With TM, we obtain for the C_N defect (next to 6 V) in NbVN2 (P-6m2, hexagonal) (1 in every 24 substituted) a density of states within about 0.4 eV of the Fermi level of 0.350 states/eV per atom.